r2SCAN meta-GGA gives a Zn atom (bonded to 4 O; 2.74 Å from the defect) at an O vacancy holding one H (charge +1; as H on metal; the missing O was bonded to 2 Ga and 2 Zn; nearest metals Ga at 1.7 Å, Zn at 2.5 Å, Zn at 2.7 Å, Zn at 3.4 Å and Ga at 3.6 Å) in Ga-Zn-O in the amorphous phase (Ga:Zn at. ratio 1:2) (remark: such values missed their lab check; a learned potential made the glass; includes a lasting rearrangement of the glass) a ⁶⁷Zn NQCC (C_Q) of 31.8 MHz and an EFG asymmetry parameter η of 0.24. LAK on r2SCAN geometries gives a Zn atom (bonded to 5 O; to 4 O without the defect; 3.36 Å from the defect) at an O vacancy holding one H (charge +1; as H on metal; the missing O was bonded to 1 In, 1 Ga and 2 Zn; nearest metals Zn at 1.8 Å, Zn at 2.1 Å, In at 2.5 Å, Ga at 2.9 Å and Zn at 3.4 Å) in amorphous In-Ga-Zn oxide (In:Ga:Zn = 4:2:3) (remark: such values missed their lab check; a learned potential made the glass) a ⁶⁷Zn NQCC (C_Q) of 44.4 MHz. LAK on r2SCAN geometries gives a Zn atom (bonded to 3 O; to 4 O without the defect; 2.18 Å from the defect) at an O vacancy holding two H (charge +2; as one H on metal and a hydroxyl; the missing O was bonded to 2 In, 1 Ga and 1 Zn; nearest metals Ga at 1.7 Å, Zn at 2.2 Å, In at 2.3 Å, In at 2.3 Å and In at 3.7 Å) in amorphous InGaZnO4 (cooled at 270 K/ps) (remark: such values missed their lab check; a learned potential made the glass) a ⁶⁷Zn NQCC (C_Q) of 47.6 MHz. r2SCAN meta-GGA predicts that a Zn atom (bonded to 4 O; to 5 O without the defect; 2.38 Å from the defect) at an O vacancy holding two H (charge +2; as one H on metal and a hydroxyl; the missing O was bonded to 1 Ga and 3 Zn; nearest metals Ga at 1.7 Å, Zn at 2.0 Å, Zn at 2.1 Å, Zn at 2.4 Å and Ga at 3.3 Å) in amorphous In-Ga-Zn oxide (In:Ga:Zn = 1:3:6) (remark: such values missed their lab check; a learned potential made the glass; includes a lasting rearrangement of the glass) has a ⁶⁷Zn NQCC (C_Q) of -14.9 MHz and an EFG asymmetry parameter η of 0.27. r2SCAN meta-GGA predicts that a Zn atom (bonded to 5 O at 2.06 to 2.18 Å) in amorphous In-Ga-Zn oxide (In:Ga:Zn = 1:1:4) (defect-free, quenched sample 2) (remark: such values missed their lab check; a learned potential made the glass) has a ⁶⁷Zn NQCC (C_Q) of -6.4 MHz and an EFG asymmetry parameter η of 0.86. r2SCAN meta-GGA gives a Zn atom (bonded to 4 O; 2.33 Å from the defect) at interstitial H (charge +1; as a hydroxyl; nearest metals Zn at 2.3 Å, In at 2.7 Å, Zn at 2.7 Å, Zn at 2.8 Å and In at 2.8 Å) in In-Zn-O in the amorphous phase (In:Zn at. ratio 1:3) (remark: such values missed their lab check; a learned potential made the glass) a ⁶⁷Zn NQCC (C_Q) of 27.4 MHz and an EFG asymmetry parameter η of 0.41. r2SCAN meta-GGA gives a Zn atom (bonded to 4 O; 3.82 Å from the defect) at an O vacancy holding one H (charge +1; as H on metal; the missing O was bonded to 3 In and 1 Ga; nearest metals Ga at 1.7 Å, In at 2.3 Å, In at 2.6 Å, In at 2.7 Å and In at 3.3 Å) in amorphous 3:1:1 indium-gallium-zinc oxide (remark: such values missed their lab check; a learned potential made the glass) a ⁶⁷Zn NQCC (C_Q) of -28.5 MHz and an EFG asymmetry parameter η of 0.56. r2SCAN meta-GGA gives a Zn atom (bonded to 4 O at 1.89 to 2.10 Å) in amorphous 1:2:1 indium-gallium-zinc oxide (sample 2, generated by quenching, no defect introduced) (remark: such values missed their lab check; a learned potential made the glass) a ⁶⁷Zn NQCC (C_Q) of 22.6 MHz and an EFG asymmetry parameter η of 0.83. r2SCAN meta-GGA predicts that a Zn atom (bonded to 4 O; 3.13 Å from the defect) at an O vacancy (charge +2; the missing O was bonded to 2 In and 1 Zn; nearest metals In at 2.1 Å, Zn at 2.2 Å, In at 2.3 Å, Zn at 2.9 Å and In at 2.9 Å) in In-Zn-O in the amorphous phase (In:Zn at. ratio 1:1) (remark: such values missed their lab check; a learned potential made the glass) has a ⁶⁷Zn NQCC (C_Q) of 18.0 MHz and an EFG asymmetry parameter η of 0.71. r2SCAN with semicore states predicts that a Zn atom (bonded to 4 O at 1.94 to 2.05 Å) in amorphous 1:3:2 indium-gallium-zinc oxide (sample 4, generated by quenching, no defect introduced) (remark: such values missed their lab check; a learned potential made the glass; the sign means little, as η is near 1) has a ⁶⁷Zn NQCC (C_Q) of 7.8 MHz.